DFT results

Compound & Case & Method & Remark & ΔE$_{elec}$ of reaction [eV] & Gibbs reaction energy at 200 °C, all gases at 1 bar each [eV] & Gibbs reaction energy at 300 °C, all gases at 1 bar each [eV] & Gibbs reaction energy at 400 °C, all gases at 1 bar each [eV] \\
\hline
reaction 3 Al(CH3CH(CH2)CH3)3(g) + Ti(C6H6)2(g) → Al3Ti(s) + 2 C6H6(g) + 9 CH3C(CH2)CH3(g) + 9/2 H2(g) & - & r2SCAN+rVV10//rev-vdW-DF2 & this method missed its lab check, putting depositions too far uphill & 5.47 & -3.74 & -5.39 & -7.05 \\
reaction Ru(C6H6)(tmm)(g) + 17/6 chd(g) → Ru(s) + 23/6 C6H6(g) + 2 C2H4(g) + 11/6 H2(g) & chd: 1,3-cyclohexadiene, tmm: trimethylenemethane & optB88-vdW//rev-vdW-DF2 & this method missed its lab check, putting depositions too far uphill & -1.93 & -4.87 & -5.38 & -5.90 \\
reaction Nb(N(CH3)2)5(g) + Si2H6(g) → NbSi2(s) + 5 CH3NCH2(g) + 11/2 H2(g) & - & optB88-vdW//rev-vdW-DF2 & this method missed its lab check, putting depositions too far uphill & 4.98 & -1.60 & -2.77 & -3.94 \\
the reaction Ta((CH3)3CN)(N(CH3)2)3(g) + 3 Al(CH3)3(g) → Al3Ta(s) + CH3C(CH2)CH3(g) + 3 CH3NCH2(g) + 4 C2H4(g) + HCN(g) + 7 H2(g) & - & RPBE//rev-vdW-DF2 & this method missed its lab check, putting depositions too far uphill & 9.06 & 0.59 & -0.86 & -2.31 \\
the reaction MoF6(g) + 3/4 Si2H6(g) → Mo(s) + 3/2 SiF4(g) + 9/4 H2(g) & - & RPBE//rev-vdW-DF2 & this method missed its lab check, putting depositions too far uphill & -5.90 & -6.94 & -7.14 & -7.34 \\
deposition of WSi$_2$(s) from W(C$_6$H$_6$)$_2$(g) and 2/3 Si$_3$H$_8$(g), releasing 2 C$_6$H$_6$(g) and 8/3 H$_2$(g) & - & rev-vdW-DF2 & this method missed its lab check, putting depositions too far uphill & -3.98 & -5.65 & -5.98 & -6.31 \\
reaction Rh(C2H4)2Cp(g) + AlCl3(g) + 2 H2(g) → RhAl(s) + CpH(g) + 2 C2H4(g) + 3 HCl(g) & - & RPBE//rev-vdW-DF2 & this method missed its lab check, putting depositions too far uphill & 0.76 & -0.76 & -1.07 & -1.37 \\
reaction Co(Me-amd)2(g) + 6 SiH2Cl2(g) → CoSi2(s) + 2 CH3NC(CH3)NCH2(g) + 4 SiHCl3(g) + 5 H2(g) & Me-amd: N,N'-dimethylacetamidinate & RPBE//rev-vdW-DF2 & this method missed its lab check, putting depositions too far uphill & 0.05 & -2.32 & -2.71 & -3.12 \\
the reaction 3 Mo(CO)6(g) + 4/3 SiH3Cl(g) → Mo3Si(s) + 1/3 SiCl4(g) + 18 CO(g) + 2 H2(g) & - & RPBE//rev-vdW-DF2 & this method missed its lab check, putting depositions too far uphill & 12.39 & 0.69 & -1.52 & -3.71 \\
reaction RuH2(PF3)4(g) + 1/2 [AlCl3]2(g) + 1/2 H2(g) → RuAl(s) + 4 PF3(g) + 3 HCl(g) & - & rev-vdW-DF2 & this method missed its lab check, putting depositions too far uphill & 4.50 & 0.62 & -0.13 & -0.86 \\
reaction Ni(CH2CHCH2)2(g) + AlI3(g) → NiAl(s) + 3 C2H2(g) + 1/2 H2(g) + 3 HI(g) & - & r2SCAN+rVV10//rev-vdW-DF2 & this method missed its lab check, putting depositions too far uphill & 8.16 & 4.43 & 3.78 & 3.13 \\
the reaction TiBr4(g) + 3/2 Si2H6(g) → TiSi(s) + 2 SiBr2(g) + 9/2 H2(g) & - & r2SCAN+rVV10//rev-vdW-DF2 & this method missed its lab check, putting depositions too far uphill & 3.26 & 0.78 & 0.32 & -0.15 \\